DFT results

Crystal & Symmetry & System & Functional & Remark & Result & measured \\
\hline
C2H4O2SeS & Pc & - & r2SCAN+D4 & - & magnetic moment 0.0 μB/atom & - \\
1:2 ordered perovskite barium calcium tantalate & - & - & r²SCAN & - & volume per atom 15 Å3/atom & - \\
CaIrF6 & R-3 & - & HSE06 & - & calculated energy gap 2.1 eV & - \\
In₃GaAs₄ & P-43m & - & r2SCAN+rVV10 & - & magnetic moment 0.0 μB/atom & - \\
AlSi₆As & R3m & - & r2SCAN+rVV10 & - & G 57 GPa; tensile modulus 141 GPa & - \\
BaLa₂S₄ & I-42d & - & HSE06 & - & calculated Eg^dir 3.05 eV; crystal density 5.07 g/cc; formation energy ΔEcp relative to the most competing phases 24 meV atom⁻¹ & BaLa2S4 (Th3P4 type, I-43d): density = 5.09 g/cm³ (X-ray density) \\
L21 Co₂ZrAl & - & (331) surface & r²SCAN & - & specific surface energy 2.4 J m-2 & - \\
ScIrO4 & P21/c & - & HSE06 & - & calculated energy gap 1.2 eV & - \\
ZnV3O8 & Iba2 & - & r2SCAN+U & the magnetic order is undecided & max. atomic moment 0.70 μ_B; magnetization 0.079 T; energy change from FM to the most stable non-FM ordering 0.0 meV per magnetic atom & - \\
CaNi₄In₆ & I-42m & - & r²SCAN & - & calculated energy gap 0.0 eV & - \\
AgIn₂AsSe₂ & I-4m2 & (001) surface & r2SCAN+rVV10 & - & ionisation energy 5.3 eV & - \\
TiVGeC & P-3m1 & (0001) surface & r²SCAN & - & specific surface energy 2.6 J m-2 & - \\
Cu3Au-type MnPt₃ & - & (221) surface & r²SCAN & - & specific surface energy 2.0 J m-2 & - \\
V₂IrC & P6₃/mmc & - & r²SCAN & - & crystal density 11.16 g/cc; formation energy ΔEcp relative to the most competing phases 10 meV atom⁻¹; E_coh 6.64 eV atom⁻¹; density of states at the Fermi level 0.62 per eV per atom & - \\
SrMnN₂ & P2₁/c & - & r²SCAN & - & bulk elastic modulus 92 GPa & - \\
Ni5B2 & C2/c & - & r²SCAN & - & G 86 GPa; tensile modulus 232 GPa & - \\